| crystal | symmetry | case | method | remark | result | experiment |
|---|---|---|---|---|---|---|
| ZnIn2Se4 | P-42m | Cl substituting for Se, 1 in 16 | hybrid DFT (HSE06) | - | calculated largest Eg near the Fermi energy 1.596 eV; calculated electronic gap between occupied and empty levels 0.000 eV | undoped ZnIn2Se4 (phase not stated): band gap 1.82 eV (single crystal, photoelectric measurements) |
| Fr1 Rb3 Te2 | #115 | substitutional phosphorus impurity at the tellurium site, 1 out of 8 | hybrid DFT (HSE06) | - | calculated largest Eg near the Fermi energy 1.355 eV; calculated electronic gap between occupied and empty levels 1.355 eV; total spin moment per cell 1 μ_B | - |
| Co6 Mo1 Ti1 | #123 | neutral titanium vacancy defect, relative to the pure elements, supercell of 32 atoms | DFT (r2SCAN) | doubtful | formation energy 2.3 eV | - |
| ordered Ba0.5Sr0.25Ca0.25 | #216 | substitutional cadmium impurity at the calcium site, 1 out of 8 | DFT (r2SCAN) | - | lattice constant a 9.563 Å; average distance from the dopant site to its 8 nearest neighbors 3.928 Å; relative change in volume per atom -2.514 % | - |
| Ca6FeN5 | P63/mcm | neutral Cu interstitial, 24-atom cell | hybrid DFT (HSE06) | - | DOS within ~0.4 eV of EF 0.140 states/eV per atom; spin polarisation in the vicinity of the Fermi level 97.18 %; total spin moment per cell 5 μ_B; maximum site-projected spin moment 2.200 μ_B | - |
| Bi1 Pd2 Sr1 | #33 | (100) surface plane, slab thickness = 11.6 Å | DFT (r2SCAN) | - | work function Φ 2.8 eV | - |
| O6 Pb2 Sn1 Zr1 | #146 | - | DFT-PBEsol | - | total (electronic + ionic) dielectric constant 74 | - |
| double perovskite LiLa2ReO6 | - | (010) surface plane, slab thickness = 11.3 Å | DFT (r2SCAN) | doubtful: differences from other cells or methods may come from unequal k-meshes, smearings or other settings | maximum site-projected spin moment 1.552 μ_B | - |
| TlAu3O6 | C2/m | sheet, 2 layers | rVV10 | - | calculated band gap 1.3 eV | - |
| Mo3 Nb2 | #123 | (110) surface plane, slab thickness = 9.0 Å | DFT (r2SCAN) | - | DOS within ~0.2 eV of EF 0.719 states/eV per atom | - |
| monoclinic ZnAs2 | - | (001) surface plane, slab thickness = 7.8 Å | hybrid DFT (HSE06) | - | E_surf 0.6 J m⁻² | - |
| SrAl12 | I4/mmm | neutral Sr vacancy, 52-atom cell, Al-rich | DFT (LDA) | doubtful: it includes the strain energy of another functional's geometry | formation energy 1.9 eV | - |
| ordered WTe0.25S1.75 | #6 | - | r²SCAN+rVV10 | - | DOS within ~0.4 eV of EF 0.227 states/eV per atom | - |
| La6 Pt1 Se5 | #12 | - | PET-OMat-S (machine-learned potential) | without LO-TO splitting | ω_max(Γ) 164 1/cm | - |
| Co1 Hf1 Ni4 | #216 | neutral cobalt vacancy defect, supercell size: 24 atoms | PBEsol+DMFT | - | largest paramagnetic-state d-shell local moment at long times 1.551 μ_B; maximum instantaneous local moment of a d shell 1.821 μ_B | - |
| Cu2 Sn1 Te3 | #44 | (100) surface plane, slab thickness = 6.5 Å | DFT (r2SCAN) | - | avg. NN distance rNN 2.565 Å; slab thickness between the outermost nuclei 4.634 Å; shortest nearest-neighbor distance 2.501 Å | - |